formula, space group, system, method, calculated minimum direct band gap [eV]
Pb4Cd2Se5Te, "P-3m1, no. 164", +0.75% biaxial strain in the (0001) plane, DSH, 0.746
CsYLuF7, "Amm2, no. 38", on the lattice of CsLuScF7, DD-r2SCANH, 12.07
NaBaBi, "F-43m, no. 216", -, r2SCAN, 1.536
ScSnSbTe4, "R3m, no. 160", +1% uniaxial strain along [0001], HSEsol, 0.727
CdZnS2, "P3m1, no. 156", "+2% biaxial strain in the (0001) plane, other dimensions held", DD-PBE0, 2.438
Sb2S2Te, "R-3m, no. 166", +0.75% biaxial strain in the (0001) plane, r2SCAN+D4, 0.962
BiSbO3, "Pna2_1, no. 33", -3% uniaxial strain along [100], r2SCAN, 2.909
thortveitite-type Sc2Ge2O7, -, "+3% biaxial strain in the (100) plane, other dimensions held", AM05, 4.063